DFT results

crystal	space group	case	functional	result
Mg4SnGeSi2O12	P1	-	PBEsol	maximum distance from Si to its first-shell neighbors 1.675 Å
thortveitite-type indium disilicate	-	-2.4% uniaxial strain along [100]	PBEsol	maximum distance from Si to its first-shell neighbors 1.648 Å; average Poisson strain 0.856 %
TiSi (titanium monosilicide)	Cmmm	-1.6% biaxial strain in the (010) plane	PBEsol	maximum distance from Si to its first-shell neighbors 2.808 Å; strain perpendicular to the (010) plane 2.376 %
TiSiO4 (titanium orthosilicate)	Pnc2	-2% biaxial strain in the (001) plane	PBE	maximum distance from Si to its first-shell neighbors 1.910 Å; strain perpendicular to the (001) plane 1.791 %
ordered Zr0.5Ti0.5Si2	F222	-	PBEsol	maximum distance from Si to its first-shell neighbors 3.290 Å
C54 titanium disilicide	-	at 8 GPa	PBEsol	maximum distance from Si to its first-shell neighbors 2.718 Å; volume change -4.637 %
Ta2NbSi6	C222	-0.8% biaxial strain in the (100) plane	PBE	maximum distance from Si to its first-shell neighbors 2.843 Å; strain perpendicular to the (100) plane 0.336 %
Ge5Si3	Cm	+1.5% uniaxial strain along [100]	PBEsol	maximum distance from Si to its first-shell neighbors 2.431 Å; average Poisson strain -0.260 %
SnSi4C2Ge3	Cm	-2% uniaxial strain along [001]	PBEsol	maximum distance from Si to its first-shell neighbors 2.070 Å; average Poisson strain 0.362 %
ordered Ge1.5Si1.5N4	Cc	at 10 GPa	r2SCAN	maximum distance from Si to its first-shell neighbors 1.741 Å; volume change -4.332 %
Tl6SiGeF14	Cmmm	+2.4% biaxial strain in the (100) plane	r2SCAN	maximum distance from Si to its first-shell neighbors 1.707 Å; strain perpendicular to the (100) plane -2.054 %
orthorhombic tridymite (SiO2)	C2221	-0.75% biaxial strain in the (001) plane	PBEsol	maximum distance from Si to its first-shell neighbors 1.621 Å; strain perpendicular to the (001) plane 0.068 %
CoNi7Ge4Si4	Pm	-2% biaxial strain in the (010) plane	r2SCAN	maximum distance from Si to its first-shell neighbors 2.740 Å; strain perpendicular to the (010) plane 2.480 %
TaVMoSi6	P2	+2.4% biaxial strain in the (001) plane	PBE	maximum distance from Si to its first-shell neighbors 3.341 Å; strain perpendicular to the (001) plane -1.030 %
ordered Sn0.5Si0.5O2	P21	-1% biaxial strain in the (010) plane	PBEsol	maximum distance from Si to its first-shell neighbors 1.643 Å; strain perpendicular to the (010) plane 0.237 %
ordered Sn0.1Si0.4Ge0.5	Imm2	+1% biaxial strain in the (001) plane	r2SCAN	maximum distance from Si to its first-shell neighbors 2.439 Å; strain perpendicular to the (001) plane -0.720 %